Simulation summary

| crystal | system | functional | remark | result |
|---|---|---|---|---|
| additional O atom in a-Ru46W28N26 | one cell, most stable site, distances to neighboring W atoms 1.95, 2.11 and 2.15 Å, without ZPE correction | PBEsol on rescaled r²SCAN geometries | not checked against measurements; a site's energy may be too low, if the glass itself settled; a most stable site has a host atom moved to another place, and a lower one may have been missed; a learned potential made the glass | dissolution energy per atom from gaseous triplet O2 at the most stable site -2.51 eV |
| additional C atom in a-Ru72B28 | one supercell, lowest-energy site, Ru at 1.97, 2.00, 2.03, 2.03 and 2.11 Å, without ZPE | PBEsol on rescaled r²SCAN geometries | not checked against measurements; a most stable site has a host atom moved to another place, and a lower one may have been missed; a learned potential made the glass | solution energy per solute atom at the energetically preferred site, with respect to diamond 0.43 eV |